First-principles data

Q: What does GGA-PBE give for zinc-blende HgSe [F-43m, cubic]?
A: The magnetic moment is 0.0 μB/atom.

Task: estimate the r2SCAN+rVV10 result for tetragonal cesium calcium tin telluride Cs2CaSnTe4 [I-42m, tetragonal].
Answer: magnetic moment 0.0 μB/atom

Task: estimate the r2SCAN+rVV10 result for MgBeTe2 [I-42d].
Answer: magnetic moment 0.0 μB/atom

Task: estimate the r2SCAN+U result for orthorhombic cobalt scandium aluminum oxide CoScAlO4 [Imma, orthorhombic].
Answer: magnetic moment 0.0 μB/atom

Q: What does GGA-PBE give for tetragonal lanthanum iron oxide LaFeO4 [I41/amd, tetragonal]?
A: The magnetic moment is 0.0 μB/atom.

Q: What does r²SCAN give for hexagonal K2ZrSiO5 [P63/mmc, hexagonal]?
A: The magnetic moment is 0.0 μB/atom.

Task: estimate the r2SCAN+U result for MnTaO4 [P-1].
Answer: magnetic moment 0.0 μB/atom

Task: estimate the GGA-PBE result for rhombohedral titanium molybdenum carbide TiMoC2 [R-3m, rhombohedral].
Answer: magnetic moment 0.0 μB/atom

Task: estimate the r2SCAN+U result for tetragonal beryllium chromium fluoride Be2CrF6 [I4/m, tetragonal].
Answer: magnetic moment 0.0 μB/atom

Q: What does r²SCAN give for cubic CaSO4 [P213, cubic]?
A: The magnetic moment is 0.0 μB/atom.

Task: estimate the r²SCAN result for trigonal BaCa2MgSi2O8 [P-3, trigonal].
Answer: magnetic moment 0.0 μB/atom

Q: What does r²SCAN give for cubic Ti-Re-Ni compound Ti2ReNi [Fm-3m, cubic]?
A: The magnetic moment is 0.0 μB/atom.